DFT results

| Compound | Case | Functional | Remark | Reaction energy of the ligand's uptake [eV] |
|---|---|---|---|---|
| fluorinated alpha-Al2O3(0001), 10.2 F/nm² | reaction Al* + F* + Zn(C2H5)2(g) → Al(C2H5)* + ZnF(C2H5)(g) at a top Al atom (originally bonded to 3 F and 3 O), in a rebuilt form of the surface, 1.37 nm² cell | r²SCAN+rVV10 | not checked against measurements; a state may be metastable; the surface has many rebuilt forms, and lower ones may exist | 0.69 |
| fluorinated (-111) facet of m-ZrO2 carrying 18.0 F per square nanometre | reaction Zr(HCOO)* + F* + HCOOH(g) → Zr(HCOO)2* + HF(g) at a top Zr atom (originally bonded to 6 F; already out on the surface, 6.4 Å from its lattice site), in a rebuilt form of the surface, 1.33 nm² cell | rev-vdW-DF2//r²SCAN+rVV10 | not checked against measurements; includes a rearrangement of the surface; the surface has many rebuilt forms, and lower ones may exist; the surface is metastable, as it has a lower form | -0.26 |
| fivefold-coordinated site on ScF3(100) | reaction Sc* + F* + Hacnac(g) → Sc(acnac)* + HF(g) (acnac = 4-iminopent-2-en-2-olate) at a top Sc atom (originally bonded to 5 F), 1.62 nm² cell | ωB97M-V//r²SCAN+rVV10 | not checked against measurements; includes a rearrangement of the surface | -0.59 |
| α-AlF3(01-12), 5c site | reaction Al(CF3COO)2* + F* + CF3COOH(g) → Al(CF3COO)3* + HF(g) at a top Al atom (originally bonded to 5 F), 1.92 nm² cell | rev-vdW-DF2//r²SCAN+rVV10 | not checked against measurements; a state may be metastable | 0.95 |
| ZrF4 (β polymorph), (-111) surface | reaction ZrH* + F* + H2(g) → ZrH2* + HF(g) at a top Zr atom (originally bonded to 6 F), 1.80 nm² cell | rev-vdW-DF2//r²SCAN+rVV10 | not checked against measurements | 1.97 |
| ZnF2(110) | reaction Zn* + F* + Hacnac(g) → Zn(acnac)* + HF(g) (acnac = 4-iminopent-2-en-2-olate) at a top Zn atom (originally bonded to 5 F), 1.65 nm² cell | RPBE//r²SCAN+rVV10 | not checked against measurements | 0.40 |
| β-Si3N4(0001) (θ_F = 6.0 nm⁻², θ_NH = 6.0 nm⁻²) | reaction Si* + F* + Hacnac(g) → Si(acnac)* + HF(g) (acnac = 4-iminopent-2-en-2-olate) at a top Si atom (originally bonded to 3 N and 1 F), 1.50 nm² cell | ωB97M-V//r²SCAN+rVV10 | not checked against measurements | 0.59 |
| SnF4(001) | reaction Sn(CF3COO)3* + F* + CF3COOH(g) → Sn(CF3COO)4* + HF(g) at a top Sn atom (originally bonded to 6 F), 1.65 nm² cell | RPBE//r²SCAN+rVV10 | not checked against measurements; a state may be metastable | 1.26 |